Simulation summary

formula	system	method	remark	⁶⁷Zn quadrupole coupling C_Q (eQV_zz/h) [MHz]
amorphous InGaZnO₄	Zn atom (bonded to 3 O and 1 H; to 4 O without the defect; 1.86 Å from the defect) at an O vacancy holding one H (charge +1; as H on metal; the missing O was bonded to 1 In, 1 Ga and 1 Zn; nearest metals Ga at 2.0 Å, Zn at 2.0 Å, In at 2.5 Å, Zn at 3.2 Å and In at 3.4 Å)	HSE06 on r2SCAN geometries	such values missed their lab check; a learned potential made the glass	-26.1